| formula | symmetry | functional | result |
|---|---|---|---|
| Au3Ta | Pmmn, #59 | r²SCAN | Ta-5d N(EF) per eV per Ta atom 0.84; Au-5d N(EF) per eV per Au atom 0.078 |
| RhTi4Zn | P4/mmm, #123 | r²SCAN | Ti-3d N(EF) per eV per Ti atom 0.64; Rh-4d N(EF) per eV per Rh atom 0.33; Zn-3d N(EF) per eV per Zn atom 0.015 |
| Au6Ge4Sr | I-42m, #121 | r²SCAN | Sr-4d N(EF) per eV per Sr atom 0.25; Au-5d N(EF) per eV per Au atom 0.073; Ge-4s N(EF) per eV per Ge atom 0.044; Ge-4p N(EF) per eV per Ge atom 0.33 |
| B2Ir3Zn | Pmma, #51 | r²SCAN | Ir-5d N(EF) per eV per Ir atom 0.42; Zn-3d N(EF) per eV per Zn atom 0.014; B-2p N(EF) per eV per B atom 0.092 |
| PdAu5Zn6 | Immm | r²SCAN | Pd-4d N(EF) per eV per Pd atom 0.17; Au-5d N(EF) per eV per Au atom 0.057; Zn-3d N(EF) per eV per Zn atom 0.005 |
| Fe2NiP | I-4 | r²SCAN | Fe-3d N(EF) per eV per Fe atom 0.60; Ni-3d N(EF) per eV per Ni atom 0.40; P-3p N(EF) per eV per P atom 0.19 |
| AgCuY3 | Cmcm, #63 | r²SCAN | Y-4d N(EF) per eV per Y atom 0.71; Cu-3d N(EF) per eV per Cu atom 0.081; Ag-4d N(EF) per eV per Ag atom 0.049 |
| GaPtY | Pnma, #62 | r²SCAN | Y-4d N(EF) per eV per Y atom 0.58; Pt-5d N(EF) per eV per Pt atom 0.22; Ga-4s N(EF) per eV per Ga atom 0.042; Ga-4p N(EF) per eV per Ga atom 0.56 |
| Al3CoHf2Ir2Zr | Amm2, #38 | r²SCAN | Hf-5d N(EF) per eV per Hf atom 0.51; Zr-4d N(EF) per eV per Zr atom 0.59; Co-3d N(EF) per eV per Co atom 0.46; Ir-5d N(EF) per eV per Ir atom 0.42; Al-3p N(EF) per eV per Al atom 0.34 |
| Al3RhRu2Sc3 | P-62m, #189 | r²SCAN | Sc-3d N(EF) per eV per Sc atom 0.70; Ru-4d N(EF) per eV per Ru atom 0.71; Rh-4d N(EF) per eV per Rh atom 0.34; Al-3p N(EF) per eV per Al atom 0.59 |
| GaPd3Sc | Cmcm, #63 | r²SCAN | Sc-3d N(EF) per eV per Sc atom 0.59; Pd-4d N(EF) per eV per Pd atom 0.20; Ga-4s N(EF) per eV per Ga atom 0.060; Ga-4p N(EF) per eV per Ga atom 0.52 |
| Sr3Mg3Sn8 | Immm | r²SCAN | Sr-4d N(EF) per eV per Sr atom 0.35; Sn-5s N(EF) per eV per Sn atom 0.067; Sn-5p N(EF) per eV per Sn atom 0.39 |